Simulation summary

| Crystal | Case | Theory | Remark | ¹⁷O C_Q [MHz] |
|---|---|---|---|---|
| InGaZnO₄ (amorphous, quench rate = 270 K/ps) | O atom (bonded to 2 In, 1 Ga and 1 Zn at 1.89 to 2.35 Å), quenched structure 3, no defects | r²SCAN with semicore states | such values missed their lab check; a learned potential made the glass; the sign means little, as η is near 1 | 3.07 |